First-principles data

V<sub>2</sub>B<sub>3</sub>N<sub>2</sub>F<sub>7</sub> (space group No. 149) was studied in r2SCAN+U+rVV10 (remark: the magnetic order is undecided), where its net magnetization equals 0.21 μ_B/atom.